Cr3PtN (Pm-3m), Sn substituting for Pt, 14.3% Sn | PBEsol (remark: doubtful) | DOS within ~0.4 eV of E$_{F}$: 1.086 states/eV per atom | DOS spin polarization near E$_{F}$: 0.60 % | highest spin magnetic moment among all atomic sites: 0.791 μ_B
TiTe (P4/nmm, #129), neutral V$_\text{Te}$, 32-site supercell | rVV10 | DOS within ~0.4 eV of E$_{F}$: 0.837 states/eV per atom